When a Ga atom (bonded to 5 O; to 6 O without the defect; 2.36 Å from the defect) at an O vacancy with two H 4.2 and 7.2 Å away (charge +2; as one H on metal and a hydroxyl; the missing O was bonded to 3 Ga; the metals nearest to the vacant site are Ga at 1.9 Å, Ga at 2.2 Å, Ga at 2.3 Å, Ga at 3.0 Å and Ga at 3.0 Å) in amorphous ternary oxide containing indium and gallium in a mole ratio of 1 to 5 is calculated with HSE06 on r²SCAN geometries (remark: such values missed their lab check; a learned potential made the glass), the ⁷¹Ga C_Q is -17.1 MHz.